DFT results

Ag1 Cu1 In2 Se4 (I-42m, no. 121) by HSE06+SOC → hole mass in the heaviest direction 0.87 m_e, hole density of states mass 0.63 m_e, effective density of valence states at 300 K 1.2e+19 per cm³